| crystal | symmetry | system | method | result |
|---|---|---|---|---|
| Re₄LaGe₂ | Pnnm, No. 58 | - | DFT (PBEsol) | formation energy per atom -0.20 eV per atom |
| CuY₃Sb₃ | P3m1, No. 156 | - | DFT (r2SCAN) | density 6.20 g cm⁻³; E_hull (compound itself excluded from the hull) 75 meV per atom; atomization energy per atom 4.54 eV per atom; D(E_F) 0.24 per eV per atom |
| Ni₅FeSi | P4/mmm, No. 123 | - | DFT (r2SCAN) | density 7.86 g cm⁻³; atomization energy per atom 4.85 eV per atom; D(E_F) 0.529 per eV per atom |
| W3ReC4 | Fmm2 | - | DFT (r2SCAN) | modulus of rigidity (G) 309 GPa; E-modulus 743 GPa |
| Ba₃Si₂O₇ | P6₃/mmc, No. 194 | - | DFT (r2SCAN) | density 4.84 g cm⁻³; E_hull (compound itself excluded from the hull) 59 meV per atom; atomization energy per atom 6.14 eV per atom |
| Na₃SiTe₃ | P2₁/c, No. 14 | - | r2SCAN+rVV10 | total magnetic moment per atom 0.00 μ_B/atom |
| Al₂Ga₄Ir₂Co₃ | P3̄m1, No. 164 | (011̄3) surface, no spin | DFT (PBEsol) | surface formation energy 1.69 J/m^2 |
| TlHg₃Hf₄N₂ | P3̄m1, No. 164 | - | DFT (r2SCAN) | total magnetic moment per atom 0.00 μ_B/atom |
| Zr₄Ge₄Sb₃As | P4mm, No. 99 | - | DFT (r2SCAN) | density 7.34 g cm⁻³; E_hull (compound itself excluded from the hull) 42 meV per atom; atomization energy per atom 4.73 eV per atom; D(E_F) 0.32 per eV per atom |
| Ag₅LiBr₆ | P3m1, No. 156 | - | hybrid DFT (HSE06) | calculated band gap 2.29 eV |
| In₂MgN₂ | R3̄m, No. 166 | - | G0W0 from r2SCAN (with r2SCAN's spin-orbit coupling added) | minimum vertical band gap from one-shot GW with spin-orbit coupling 1.07 eV; calculated minimum direct gap minus fundamental gap from G0W0 with spin-orbit coupling 0.06 eV |
| Na3PtO4 | P2/c | - | DFT (r2SCAN) | largest local moment 0.28 μ_B; magnetisation μ_0M 0.00 T; energy of the lowest non-ferromagnetic order relative to the ferromagnetic state -3 meV per magnetic atom |
| Sn₂HgCa₆Te₉ | P3̄1m, No. 162 | neutral vacancy on the Ca sublattice (V_Ca) | DFT (r2SCAN) | ΔM_tot per vacancy 0.00 μ_B |
| SnZn₇Mg₆Te₇Se₇ | R3, No. 146 | (011̄5) surface | DFT (r2SCAN) | surface formation energy 0.45 J/m^2 |
| NiAc₄BaS₄ | Cmcm, No. 63 | - | DFT (r2SCAN) | formation energy per atom -1.87 eV per atom |
| In₃Sc₅Mg₄S₁₆ | P2, No. 3 | F on the S site (F_S) | the study of a defect in HSE06 (with r2SCAN+rVV10's lattice and size correction) | E_C − E_D for F (HSE06) 0.28 eV; defect acceptor ionization energy E_A − E_V calculated with HSE06 2.67 eV; HSE06 ionization energy of the deepest defect level, measured from the nearer band edge 0.28 eV |